First-principles data

| formula | space group | case | theory | remark | substitution energy [eV] |
|---|---|---|---|---|---|
| Sn₃PO₄F₃ | R3, rhombohedral | As_P, substitution level 1/4 | r2SCAN+rVV10+SOC | - | 3.94 |
| Zn₂Rh₂Ba | I4/mmm, tetragonal | Sr_Ba, substitution level 1/5 | HSE06 | - | -0.07 |
| CuBi₂O₄ | I4/mmm, tetragonal | Au_Cu, substitution level 1/5 | r²SCAN | - | 0.99 |
| Al₄CuMo | P4/mmm, tetragonal | Mn_Cu, substitution level 1/4 | r2SCAN+rVV10 | - | 1.21 |
| Ga₄In₄Se₇Te | Pm, monoclinic | Hg_In (site 1 of 4), substitution level 1/8 | LDA | doubtful: it includes the strain energy of another functional's geometry | 0.94 |
| ScCu4In | F-43m | Ag substituting for Cu, 1 in 16 | MACE-MPA-0 (machine-learned potential) | - | 0.39 |
| AuNiTi₂ | P4mm, tetragonal | Pd_Ni, substitution level 1/8 | PET-OMat-S (machine-learned potential) | - | -0.33 |
| PtIr₃ | P4/mmm, tetragonal | Pd_Pt, substitution level 1/8 | BEEF-vdW | - | 0.12 |
| K2ScTlI6 | R3 | Se substituting for I (site 2 of 2), 1 in 24 | LDA | doubtful: it includes the strain energy of another functional's geometry | 2.14 |
| In5Ga2AsSb6 | Cm | Pb substituting for Ga (next to 1 As and 3 Sb), 1 in 6 | LDA | doubtful: it includes the strain energy of another functional's geometry | 0.70 |
| CoAu2CuSn4 | P2/m | Pt substituting for Cu, 1 in 4 | GAM | doubtful: it includes the strain energy of another functional's geometry | -1.05 |
| Au₇Ni | Fm-3m, cubic | Ag_Au (next to 10 Au and 2 Ni), substitution level 1/28 | PBEsol | - | -0.09 |
| Ba2Zn2Al | C2/m | Au substituting for Zn (9-fold site), 1 in 12 | PBEsol | - | -1.12 |
| A15 InNb₃ | - | Zr_In, substitution level 1/8 | mBEEF | doubtful: it includes the strain energy of another functional's geometry | 0.04 |
| Sn₃O₄ | P2₁/c, monoclinic | Se_Sn (6-fold site), substitution level 1/12 | optB88-vdW | doubtful: it includes the strain energy of another functional's geometry | 4.16 |
| Y3RhPd2Sn3 | P31m | Bi substituting for Sn, 1 in 9 | r2SCAN+SOC | doubtful: it includes the strain energy of another functional's geometry | 0.49 |
| TiSnTaSe6 | P3m1 | Pb substituting for Sn, 1 in 4 | HSE06+D3(BJ) | - | 1.46 |
| AlCr₆P | Pm-3, cubic | Cu_Cr, substitution level 1/24 | r²SCAN | - | 1.51 |
| MoW₄Ta₂ | R-3m, rhombohedral | Mn_W (next to 3 Mo, 4 Ta and 7 W), substitution level 1/16 | PET-OMat-S (machine-learned potential) | - | 0.34 |
| Pt₃HfY₂Si₄ | P-4m2, tetragonal | Au_Pt (8-fold site), substitution level 1/9 | BLYP | doubtful: it includes the strain energy of another functional's geometry | 1.25 |
| NbCu₃SeTe₃ | R3m, rhombohedral | Cl_Se, substitution level 1/4 | r²SCAN | - | 1.04 |
| In₂La₆CO | Fm-3m, cubic | Cl_C, substitution level 1/4 | r²SCAN | doubtful | -1.96 |
| Al₆NiCo₃Ru₂ | Pmmm, orthorhombic | Ge_Al (next to 6 Al, 4 Co, 2 Ni and 2 Ru), substitution level 1/12 | PBEsol | - | 0.60 |
| SnMnAg₂S₄ | I-4, tetragonal | Sb_Sn, substitution level 1/4 | PBEsol | doubtful | 1.19 |
| GaCoRhNb | F-43m, cubic | Sn_Ga, substitution level 1/8 | PBEsol | - | 0.76 |
| Al₂Au₄ScCa | R-3m, rhombohedral | Sn_Al, substitution level 1/8 | r2SCAN+D3(BJ) | - | 0.26 |
| rock salt SnSe | - | Br_Se, substitution level 1/16 | PBEsol | doubtful | 0.05 |
| Au₂YSi₂ | I4/mmm, tetragonal | Al_Si, substitution level 1/10 | r²SCAN | - | -0.35 |
| Mo₃TiSTe₇ | Pm, monoclinic | Br_Te (site 1 of 7), substitution level 1/14 | LDA | - | -0.36 |
| Al₂Ga₄N₃P₃ | R3, rhombohedral | C_N, substitution level 1/6 | PET-OMat-S+D3(BJ) (machine-learned potential) | - | 2.08 |
| Al₂Ta₃C | P4₁32, cubic | B_C, substitution level 1/4 | SCAN+rVV10 | - | 0.56 |
| TiTa₂Si₂C₅ | P3m1, trigonal | B_C (next to 4 Si), substitution level 1/15 | r2SCAN+SOC | - | 0.76 |